DFT results

## Au1 Ca1 Ga1 In1 in Cmc2₁
r2SCAN results
a-axis lattice constant: 4.555 angstrom
lattice constant b: 10.60 angstrom
lattice parameter c: 7.178 angstrom
theoretical density: 8.082 g/cm3
mean nearest-neighbour (NN) spacing: 2.844 angstrom
closest atom–atom distance: 2.737 angstrom

## Zr2WMo3 in R-3m
r2SCAN results
a-axis lattice constant: 5.363 angstrom
lattice parameter c: 13.22 angstrom

## As4 Ca2 Cu3 Mg1 in P4̄m2
r2SCAN results
a-axis lattice constant: 4.243 angstrom
lattice parameter c: 10.37 angstrom

## C2 Nb1 Sc1 in P6₃/mmc, point defect W_Sc, 1 out of 8
r2SCAN results
a-axis lattice constant: 3.194 angstrom
lattice parameter c: 10.49 angstrom
average of the 6 shortest interatomic distances from the doping site: 2.190 angstrom
per-atom volume change ΔV/V0: -1.577 %

## Nb3VS10 in Pm
HSE06+D3 results
a-axis lattice constant: 6.160 angstrom
lattice constant b: 4.454 angstrom
lattice parameter c: 14.22 angstrom
theoretical density: 2.769 g/cm3
mean nearest-neighbour (NN) spacing: 2.201 angstrom
lattice parameter β (conventional cell): 90.34 °

## hexagonal Y₂O₃ in P3̄m1
r2SCAN results
a-axis lattice constant: 3.656 angstrom
lattice parameter c: 5.848 angstrom

## 1T-SnSe2 in P-3m1, Ir substituting for Sn, 1 in 9
r²SCAN+D3(BJ) results
a-axis lattice constant: 3.832 angstrom
lattice parameter c: 5.962 angstrom
average of the 6 shortest interatomic distances from the doping site: 2.500 angstrom
per-atom volume change ΔV/V0: -3.877 %

## Se4 V5 in I4/m, point defect La_V (12-fold site), 1 out of 15
r2SCAN results
a-axis lattice constant: 9.486 angstrom
lattice parameter c: 3.334 angstrom
average of the 12 shortest interatomic distances from the doping site: 2.823 angstrom
per-atom volume change ΔV/V0: 4.604 %

## Al1 O4 V1 in C2/m, point defect Sn_V, 1 out of 6
r2SCAN results
a-axis lattice constant: 11.79 angstrom
lattice constant b: 3.635 angstrom
lattice parameter c: 6.404 angstrom
average of the 4 shortest interatomic distances from the doping site: 1.984 angstrom
per-atom volume change ΔV/V0: 2.695 %

## Ga1 In2 P1 Sb2 in P3m1
r2SCAN results
a-axis lattice constant: 4.383 angstrom
lattice parameter c: 10.77 angstrom
theoretical density: 5.317 g/cm3
mean nearest-neighbour (NN) spacing: 2.619 angstrom
closest atom–atom distance: 2.553 angstrom

## ZrPd2Sb in P63/mmc
r2SCAN results
a-axis lattice constant: 4.450 angstrom
lattice parameter c: 8.715 angstrom

## MnPd5S in P4/mmm, V substituting for Mn, 1 in 4
r2SCAN results
a-axis lattice constant: 3.941 angstrom
lattice parameter c: 6.838 angstrom
average of the 12 shortest interatomic distances from the doping site: 2.758 angstrom
per-atom volume change ΔV/V0: -0.069 %

## Hf1 Sc1 Zr6 in Amm2, vanadium-for-hafnium substitution, 1 out of 4
r2SCAN results
a-axis lattice constant: 5.102 angstrom
lattice constant b: 6.478 angstrom
lattice parameter c: 11.18 angstrom
average of the 12 shortest interatomic distances from the doping site: 3.143 angstrom
per-atom volume change ΔV/V0: -1.336 %

## MgHfNiCu in F-43m, Cd substituting for Cu, 1 in 8
r2SCAN results
a-axis lattice constant: 6.266 angstrom
average of the 8 shortest interatomic distances from the doping site: 2.801 angstrom
per-atom volume change ΔV/V0: 1.874 %

## Au1 Ca1 Sn1 Y1 in F4̄3m
r2SCAN results
a-axis lattice constant: 7.404 angstrom
theoretical density: 7.277 g/cm3
mean nearest-neighbour (NN) spacing: 3.206 angstrom
closest atom–atom distance: 3.206 angstrom

## Au1 O3 Ra2 in Immm
r2SCAN results
a-axis lattice constant: 3.899 angstrom
lattice constant b: 4.511 angstrom
lattice parameter c: 13.55 angstrom
theoretical density: 9.712 g/cm3
mean nearest-neighbour (NN) spacing: 2.326 angstrom
closest atom–atom distance: 2.078 angstrom

## Co1 Ga1 Pd1 Ti1 in F4̄3m
PBEsol results
a-axis lattice constant: 5.980 angstrom

## ordered Ta₀.₇₅Nb₀.₂₅C in Fmm2
r2SCAN results
a-axis lattice constant: 5.726 angstrom
lattice constant b: 6.097 angstrom
lattice parameter c: 10.56 angstrom
theoretical density: 12.32 g/cm3
mean nearest-neighbour (NN) spacing: 2.265 angstrom
average nearest-neighbor distance around Ta (CN = 6): 2.267 angstrom

## B2 RhIn, point defect Ag_In, 1 out of 16
r2SCAN results
a-axis lattice constant: 3.199 angstrom
average of the 8 shortest interatomic distances from the doping site: 2.822 angstrom
per-atom volume change ΔV/V0: -0.466 %

## Ga2 Se2 Te1 in I4₁md, point defect As_Te, 1 out of 6
HSE06 results
a-axis lattice constant: 7.327 angstrom
lattice parameter c: 10.94 angstrom
average of the 2 shortest interatomic distances from the doping site: 2.453 angstrom
per-atom volume change ΔV/V0: -0.567 %

## C15 TbAl₂, point defect Sn_Al, 1 out of 16
PBEsol results
a-axis lattice constant: 7.816 angstrom
average of the 6 shortest interatomic distances from the doping site: 2.848 angstrom
per-atom volume change ΔV/V0: 1.587 %

## Cl2 Cs2 F4 Hf1 in C2/m, point defect S_Cl, 1 out of 8
HSE06 results
a-axis lattice constant: 13.43 angstrom
lattice constant b: 6.554 angstrom
lattice parameter c: 5.523 angstrom
mean separation between the doped site and its nearest neighbour (NN): 2.595 angstrom
per-atom volume change ΔV/V0: 1.059 %

## Al1 Co5 in P6̄2m
r2SCAN results
a-axis lattice constant: 4.326 angstrom
lattice parameter c: 4.109 angstrom

## Ga1 Mg1 Pd1 in Pnma
r2SCAN results
a-axis lattice constant: 5.850 angstrom
lattice constant b: 4.176 angstrom
lattice parameter c: 8.079 angstrom
theoretical density: 6.746 g/cm3
mean nearest-neighbour (NN) spacing: 2.598 angstrom
closest atom–atom distance: 2.525 angstrom

## Al3 Co1 Ni1 in Imm2
PBEsol results
a-axis lattice constant: 2.776 angstrom
lattice constant b: 3.651 angstrom
lattice parameter c: 12.77 angstrom
theoretical density: 5.095 g/cm3
mean nearest-neighbour (NN) spacing: 2.391 angstrom
closest atom–atom distance: 2.384 angstrom

## Ti3MoN2 in C2/m
r2SCAN results
a-axis lattice constant: 9.492 angstrom
lattice constant b: 4.258 angstrom
lattice parameter c: 8.155 angstrom
theoretical density: 5.998 g/cm3
mean nearest-neighbour (NN) spacing: 2.042 angstrom
lattice parameter β (conventional cell): 116.0 °

## TaTe5 in Cmcm
r²SCAN+D3(BJ) results
a-axis lattice constant: 3.784 angstrom
lattice constant b: 14.25 angstrom
lattice parameter c: 13.94 angstrom
theoretical density: 7.237 g/cm3
mean nearest-neighbour (NN) spacing: 2.855 angstrom
mean interlayer distance: 7.124 angstrom

## ordered Sn₀.₅Ge₀.₅Se in P3m1, point defect Li_Ge (site 2 of 3), 1 out of 9
r2SCAN results
a-axis lattice constant: 4.051 angstrom
lattice parameter c: 21.38 angstrom
average of the 6 shortest interatomic distances from the doping site: 2.910 angstrom
per-atom volume change ΔV/V0: -1.804 %

## Ga1 In2 Zr1 in P4/mmm, point defect Ta_Zr, 1 out of 8
r2SCAN results
a-axis lattice constant: 4.162 angstrom
lattice parameter c: 4.738 angstrom
average of the 12 shortest interatomic distances from the doping site: 3.044 angstrom
per-atom volume change ΔV/V0: -0.857 %

## Ba1 O8 P2 Sc1 in P3̄m1, point defect Se_P, 1 out of 6
r2SCAN results
a-axis lattice constant: 5.311 angstrom
lattice parameter c: 7.441 angstrom
average of the 4 shortest interatomic distances from the doping site: 1.635 angstrom
per-atom volume change ΔV/V0: 1.462 %

## Al6 Co1 Cu2 Ir1 in P3m1, point defect Au_Ir, 1 out of 4
r2SCAN results
a-axis lattice constant: 4.110 angstrom
lattice parameter c: 10.03 angstrom
average of the 11 shortest interatomic distances from the doping site: 2.683 angstrom
per-atom volume change ΔV/V0: 0.580 %

## Ba3Fe2O5Br2 in I213, N substituting for O (4-fold site), 1 in 10
r2SCAN results
remark: not the ground state
a-axis lattice constant: 10.12 angstrom
mean separation between the doped site and its nearest neighbour (NN): 1.691 angstrom
per-atom volume change ΔV/V0: -0.131 %